formula	case	functional	remark	frozen-atom removal energy (to take neutral Si far away with every atom frozen) [eV]
H-passivated Si(111) (one H per top-layer Si)	recoil ejection of Si from the surface, kick along the outward normal to the Si atom, which has 4 Si-Si bonds to the surface and lies 2.26 Å below the highest atom, 1.15 nm² cell at 0 K	r2SCAN+rVV10 on r2SCAN geometries	the same calculation in r2SCAN missed its lab check on differences between elements' cohesive energies	9.42